HfTiInN (P-3m1), neutral N vacancy (next to 6 Ti), 32-atom cell, from the pure elements; DFT-PBEsol; defect formation enthalpy ΔHf 4.99 eV
Ta8Ir (I4/mmm), neutral Ir-on-Ta antisite (14-fold site), 27-atom cell, Ta-rich; DFT-HSE06 (remark: doubtful: it includes the strain energy of another functional's geometry); defect formation enthalpy ΔHf 1.27 eV
AgCuTl2Cl6 (I4/mmm), neutral Tl-on-Cl antisite (site 1 of 2), 30-atom cell, from the pure elements; DFT-r2SCAN (remark: doubtful: the cell's symmetry or starting geometry may have kept it from a lower structure); defect formation enthalpy ΔHf 0.16 eV
rhombohedral Mo₃Se₃I (#148), neutral Mo self-interstitial (Moᵢ), 28-site supercell, all Δμ = 0 relative to the elemental phases; r2SCAN+SOC (remark: doubtful: it includes the strain energy of another functional's geometry); defect formation enthalpy ΔHf 1.66 eV